{"compound": "tetragonal Ti2PdCu", "space_group": "P4/mmm", "system": "at the lattice parameters of Sc2PdCu", "method": "DFT-HSE06", "density of states within about 0.2 eV of the Fermi level [states/eV per atom]": 0.497, "spin polarisation near the Fermi level [%]": -19.51, "largest spin moment on one atom [μB]": 1.207}
{"compound": "MgCu2Sn", "space_group": "P4/mmm", "method": "DFT-r2SCAN", "density of states within about 0.2 eV of the Fermi level [states/eV per atom]": 0.283}